- TaSbI2F6 (P-1), without spin polarization: r2SCAN+rVV10 heat of formation -2.48 eV atom⁻¹
- MoLuBa2O6 (Immm): r2SCAN+U heat of formation -3.10 eV atom⁻¹
- KHgAu(CN)3 (C2/m): r2SCAN+rVV10 heat of formation 0.10 eV atom⁻¹
- Ra2CsBr5 (I4/mcm): r2SCAN+rVV10 heat of formation -2.36 eV atom⁻¹
- SrP2O4F4 (C2/c): r2SCAN+rVV10 heat of formation -2.94 eV atom⁻¹
- Fe2Rb3F7 (I4/mmm): r2SCAN+U heat of formation -2.81 eV atom⁻¹
- HgLi2Sb (P4/nmm): r²SCAN heat of formation -0.34 eV atom⁻¹
- FeRhAs (Pnma): r²SCAN heat of formation -0.20 eV atom⁻¹
- silver bismuth diselenide (P6_3mc): r2SCAN+rVV10 heat of formation -0.32 eV atom⁻¹; vs observed: AgBiSe2 (P-3m1): formation enthalpy -94.1 kJ/mol (298 K, EMF)
- GaCuF6 (R-3): r²SCAN heat of formation -2.26 eV atom⁻¹
- Sc3LuS6 (C2/m): r²SCAN heat of formation -2.22 eV atom⁻¹
- AuRb3C4 (R-3m): r²SCAN heat of formation 0.16 eV atom⁻¹
- V3FeS6 (P6_322): r²SCAN heat of formation -1.01 eV atom⁻¹
- Bi2PrO4I (P4/mmm): PBE heat of formation -1.83 eV atom⁻¹
- PdRb3H3 (P4/mmm): PBE heat of formation -0.17 eV atom⁻¹
- MgSnTeO6 (P312): r²SCAN heat of formation -1.75 eV atom⁻¹
- Mn5Cl8 (C2/m): r2SCAN+U+rVV10 heat of formation -1.42 eV atom⁻¹
- Al2Ir2La (I4/mmm): r²SCAN heat of formation -0.93 eV atom⁻¹
- calcium tellurite (P4_1): r²SCAN heat of formation -2.04 eV atom⁻¹; vs observed: CaTeO3 (phase not stated): formation enthalpy -1123 kJ/mol
- BiAuK2 (Cmcm): r2SCAN+rVV10 heat of formation -0.49 eV atom⁻¹
- CoCeSi2 (Cmcm): r²SCAN heat of formation -0.73 eV atom⁻¹
- AlBiO3 (Cm): r²SCAN heat of formation -2.27 eV atom⁻¹
- CuYGe (P6_3/mmc): r²SCAN heat of formation -0.74 eV atom⁻¹
- Cr2PN3 (Cmc2_1): r²SCAN heat of formation -0.50 eV atom⁻¹